First-principles data

Q: What does r2SCAN give for an In atom (neighbours O at 2.03, 2.11 and 2.18 Å; H at 1.77 Å; nearest metal In at 3.06 Å; 1.77 Å from the defect) at an O vacancy with one H 2.5 Å away (charge 0; as H on metal; the missing O was bonded to 3 In; the metals nearest to the vacant site are In at 2.1 Å, In at 2.1 Å, In at 2.2 Å, Zn at 2.9 Å and Ga at 3.5 Å) in a-InGaZnO4 (cooling rate 3 K/ps) (remark: not checked against measurements; a learned potential made the glass; it may ionize in a larger cell; this method's Ga and In couplings were 30 to 70% too small in two measured radicals; the isotropic part lacks core polarization; this form is never the stable one in HSE06)?
A: The ¹¹⁵In Fermi contact hyperfine coupling is 425 MHz, the principal value of A(¹¹⁵In) with the smallest magnitude is 389 MHz, the principal value of A(¹¹⁵In) with the second-largest magnitude is 391 MHz and the ¹¹⁵In hyperfine coupling tensor principal component (largest in magnitude) is 494 MHz.